Formula, Symmetry, System, Functional, Remark, Electron effective mass [m₀]
MgCdSn2O6, R3, -, WC, -, 0.23
hafnium chloride (HfCl4), P2/c, uniaxially strained by +1% along [001], PBE+D3(BJ), doubtful, 2.72
PbSnTi2O6, P4/mmm, -, DFT-PBEsol, doubtful, 0.65
CdZnS2, P-4m2, -, DFT-r2SCAN, -, 0.17